Computed values

At the transition-state theory on rev-vdW-DF2//r2SCAN+rVV10 level, MoO2Cl2 adsorbed on a full inhibitor layer of (dimethylamino)trimethylsilane (bound by SiMe3(NMe2) → SiC3H9* + C2H6N*; 1.1 per nm²) on 0.25 ML O(hcp)/Ru(0001) in the (2×2) phase (in-plane cell area 1.76 nm², pressure of the gas 10 Pa) (remark: not checked against measurements; its electronic state is in doubt; the inhibitors move aside, over an unknown barrier; with estimated vibrations) shows a common logarithm of the fraction of sites occupied by the intact molecule at equilibrium at 400 °C, disregarding reactions of -4.5. According to transition-state theory on r2SCAN+rVV10, the reaction Mo(CO)6 → Mo(CO)5* + CO* at a full inhibitor layer of butylamine (bound by BuNH2 → C4H10N* + ½ H2; 5.6 per nm²) on clean TiN(100) surface (in-plane cell area 1.78 nm², pressure of the gas 10 Pa) (remark: not checked against measurements; from a constrained structure, not a true saddle; its electronic state is in doubt; with estimated vibrations) has a log10 A (s⁻¹), reaction from the adsorbed state, 250 °C of 10.6 and a log k (base 10, k in s⁻¹) for the surface reaction from the adsorbed state at 250 °C of -26.0.